otherwise H-covered Si(110), band of the Si-Si stretch of SiH3 bonded to Si (mixed with the motion of the slab's own bonds; Si-Si stretch of SiH2 bonded to two Si; one mode per cell) at the reacting site after the step Si2H6(g) → Si2H5* + H* (at two bonded surface atoms (bare Si and bare Si)), 1.3 nm² cell | GGA-PBEsol (remark: not checked against measurements; the product may have lower forms; less sure, as it couples to atoms that were held) | IR band intensity per simulation cell (electric field along the surface normal): 0.1 km/mol
a-SiO2 with 4.1 surface OH sites per nm², band of the antisymmetric Si-O stretch of O bonded to two Si (mixed with the Si-O stretch of OH bonded to Si; the lower in wavenumber of 2 such; one mode per cell) at the reacting site after the step O-H* + O-SiMe2(NMe2)* → (O)2SiMe2* + HNMe2 (earlier: SiMe2(NMe2)2 binds at O-H and loses NMe2 as HNMe2), computational cell 1.5 nm² in area | r²SCAN+rVV10 (remark: not checked against measurements; one small patch, and a learned potential made the glass; the product may have lower forms) | IR band intensity per simulation cell (electric field along the surface normal): 0.3 km/mol